First-principles data

* MnP-type NiSi, (100) surface plane, 5.1 Å thick film: LDA work function φ 5.09 eV [observed: NiSi (Pnma): work function = 4.82 eV]
* TaNb2C3 (I4/mmm), (001) surface, 13.5 Å film: PBE work function φ 3.55 eV
* cubic HfCoSi (F4̄3m, cubic), (110) surface plane, 4.1 Å thick film: r²SCAN+rVV10 work function φ 3.61 eV
* TiNiAl4 (Amm2), (010) surface, 5.9 Å film: LDA work function φ 4.17 eV
* rutile CrO₂, (100) surface plane, 6.6 Å thick film: PBEsol work function φ 6.03 eV
* hexagonal TaSi₂, (0001) surface plane, 11.0 Å thick film: LDA work function φ 4.31 eV [observed: TaSi2 (P6222): work function = 4.71 eV (298 K)]
* rhombohedral PdNi₄ (R3̄m, rhombohedral), (101̄1) surface plane, 4.4 Å thick film: PBEsol work function φ 4.98 eV
* orthorhombic NbMoSe₄ (Pmma, orthorhombic), two-dimensional crystal, 3L: PBE+D3(BJ) work function φ 5.53 eV
* orthorhombic PtNiSi₂ (Pmc2₁, orthorhombic), (010) surface plane, 11.5 Å thick film: LDA work function φ 4.97 eV
* tetragonal BaIn₂SiGe (I4mm, tetragonal), (100) surface plane, 6.9 Å thick film: PBEsol work function φ 3.75 eV
* Ni2HgSi, (110) film, about 8 Å thick (on the ordered crystal's own axes): PBE work function φ 4.60 eV
* rhombohedral FeNiAs₄ (R3̄m, rhombohedral), (112̄0) surface plane, 4.1 Å thick film: LDA (remark: doubtful) work function φ 4.87 eV
* monoclinic Ge₂BiSbTe₅ (Cm, monoclinic), (010) surface plane, 9.1 Å thick film: PBEsol work function φ 4.65 eV
* C₄As₃PTe₂, two-dimensional crystal: PBEsol (remark: doubtful) work function φ 4.60 eV
* tetragonal HfTiNbN₃ (I4mm, tetragonal), (110) surface plane, 6.6 Å thick film: PBEsol work function φ 2.73 eV
* B20 RhGe (P213), (001) surface, 12.1 Å film: LDA work function φ 4.80 eV
* In₂TeSe, bromine at the tellurium position (Br_Te) in a sheet, 1 out of 9: r2SCAN (remark: doubtful) work function φ 3.58 eV
* Pd (Fm-3m), (001) surface, 5.8 Å film: PBEsol work function φ 5.25 eV [observed: Pd (Fm-3m): work function = 4.98 eV]
* rhombohedral VBr₃ (R3̄, rhombohedral), two-dimensional crystal, 2L: rev-vdW-DF2 work function φ 5.73 eV
* monoclinic AgAl₃ (C2/m, monoclinic), (100) surface plane, 14.3 Å thick film: PBE work function φ 4.07 eV
* tetragonal Ru₂IrNi₂Al₅ (P4mm, tetragonal), (110) surface plane, 6.3 Å thick film: PBE work function φ 4.94 eV
* rock-salt TiN (Fm3̄m, cubic), (110) surface plane, 10.4 Å thick film: PBEsol work function φ 3.21 eV [observed: TiN (Fm-3m): work function = 3.74 eV]
* cubic LuReNiAl (F4̄3m, cubic), (110) surface plane, 8.9 Å thick film: PBE+rVV10L work function φ 3.30 eV
* C54 TiSi₂, (100) surface plane, 7.1 Å thick film: PBE work function φ 3.94 eV [observed: TiSi2 (Fddd): work function = 3.95 eV]
* alpha-Bi₂Pd (C2/m, monoclinic), (001) surface plane, 5.6 Å thick film: r2SCAN work function φ 4.23 eV
* hexagonal TaAl (P6̄m2, hexagonal), (112̄0) surface plane, 8.8 Å thick film: PBE work function φ 3.78 eV
* monoclinic PtCu₂Al₂ (C2/m, monoclinic), (001) surface plane, 17.8 Å thick film: PBE work function φ 3.78 eV
* tetragonal V₂CO₂ (I4̄m2, tetragonal), two-dimensional crystal, layer number N = 1: PBE+D3(BJ) work function φ 5.32 eV
* cubic Li₂Pt₃B (P4₃32, cubic), (001) surface plane, 6.8 Å thick film: PBEsol work function φ 4.57 eV
* tetragonal MoO₂, (100) surface plane, 6.9 Å thick film: PBEsol work function φ 4.53 eV [observed: MoO2 (P21/c): work function = 5.9 eV (photoemission spectroscopy)]
* cubic Ta (Im3̄m, cubic), (111) surface plane, 6.6 Å thick film: PBE work function φ 3.79 eV [observed: work function = 4 eV (single crystal, (111) face, linear temperature fit extrapolated to 0 K, thermionic emission)]
* hexagonal MnBi (P6₃/mmc, hexagonal), (101̄0) surface plane, 11.2 Å thick film: PBE work function φ 4.27 eV